We ran PBEsol on Cd2AsCl in I-42d, no. 122 and found that its arithmetic mean of the Voigt and Reuss shear moduli is 8.41 GPa, its modulus of elasticity (Hill average) is 23.37 GPa, its elastic stiffness c11 is 37.19 GPa, its elastic stiffness c12 is 33.26 GPa and its elastic stiffness c13 is 32.06 GPa.